β-ZrF4(100), reaction Zr* + 4 F* + 4 SiH4(g) → Zr vacancy + ZrH4(g) + 4 SiH3F(g) at a top Zr atom (originally bonded to 6 F), 1.54 nm² cell; RPBE//r2SCAN+rVV10 (remark: r2SCAN+rVV10 missed its lab check on which materials etch); ΔE_overall per atom removed 5.88 eV
HZO (HfZrO4) (Pc), La on the Hf site, polar orthorhombic phase, Hf and Zr in alternate (001) planes, charge 0, spin 1/2, about C1 symmetry, nucleus: O with 2 Hf at 2.13 to 2.20 Å, 1 Zr at 2.27 Å and 1 O at 2.28 Å, with the most spin; hybrid DFT (HSE06) (remark: a lower, rearranged state exists; the defect's images may have set the spin's place); p-projected spin magnetization within the atom's PAW sphere 0.476 electrons
gallium phosphide (GaP) (F-43m), intrinsic stacking fault (ISF) on (111), with 2×10²⁰ free electrons per cm³; DFT (r2SCAN); dilatation normal to the fault plane 0.03 angstrom
surface reaction TiBr4* + AlCl3* → AlBrCl3* + TiBr3* on the Al-terminated γ-TiAl(110) surface; harmonic transition-state theory on r2SCAN+rVV10//rev-vdW-DF2 (remark: the same calculation in rev-vdW-DF2 missed its lab check on barriers; the energy of spin polarization is rev-vdW-DF2's; close to its periodic image, so may depend on the cell's size; the slab's lower magnetic state isn't used; further bonds break past the saddle); log10 of the reverse rate constant in s⁻¹ at 300 °C, per site at unit coverages 9.5
gas-phase dissociative electron attachment e⁻ + TeCl(OiPr) → Te(OiPr) + Cl⁻; CCSD(T)//ωB97X-D3(BJ) (remark: not checked against measurements); minimum energy thermochemically required for the reaction at 0 K -0.80 eV
amorphous indium gallium zinc oxide with an atomic ratio of In:Ga:Zn = 4:2:3, Zn atom (bonded to 3 O; to 4 O without the defect; 2.37 Å from the defect) at an O vacancy holding one H (charge +1; as H on metal; the missing O was bonded to 1 In, 1 Ga and 1 Zn; nearest metals Ga at 1.8 Å, In at 2.1 Å, Zn at 2.4 Å, In at 3.2 Å and Zn at 3.3 Å); LAK on r2SCAN geometries (remark: such values missed their lab check; a learned potential made the glass); electric quadrupole interaction constant C_Q(⁶⁷Zn) 54.1 MHz
amorphous indium gallium zinc oxide with an atomic ratio of In:Ga:Zn = 1:1:4, Zn atom (with a share of the trapped electrons; neighbours O at 1.97, 2.05 and 2.07 Å; nearest metal Zn at 2.50 Å; 1.58 Å from the defect) at an O vacancy holding one H (charge -1; as H on metal; the missing O was bonded to 4 Zn; nearest metals Zn at 1.1 Å, Zn at 1.6 Å, Zn at 2.2 Å, Zn at 3.2 Å and Zn at 3.3 Å); DFT (r2SCAN) (remark: not checked against measurements; a learned potential made the glass; metals trap two of the electrons, and in HSE06 such forms are almost never as stable as charge +1; includes a lasting rearrangement of the glass; without the cell's charged background, about 0.2 eV higher per unit of positive charge; with the core hole its sign may differ); initial-state zinc 1s core-electron binding energy minus its mean value in the film without defects 0.59 eV; defect-induced initial-state shift in the Zn 1s binding energy of the same atom 0.80 eV
gas-phase ion-pair formation e⁻ + HfCp2H2 → HfCpH2⁺ + Cp⁻ + e⁻; PBE0-D3(BJ)//ωB97X-D3(BJ) (remark: not checked against measurements); minimum energy thermochemically required for the reaction at 0 K 9.37 eV